Simulation summary

* NV⁻ in diamond with side Si at (+0.8, +0.8, 0)% strain, 0.7% ¹³C and 4.7% ²⁹Si: PBE (216 sites) and PyCCE average number of nuclear-spin memories per center 0.272, free-induction decay time T2* 2.60 µs, transverse relaxation time T2 1.41 ms
* SV⁰ in 3C-SiC with back Ge, 0.52% ¹³C and 1.2% ²⁹Si: PBE (216 sites) and PyCCE average number of nuclear-spin memories per center 0.193, free-induction decay time T2* 3.54 µs, transverse relaxation time T2 3.51 ms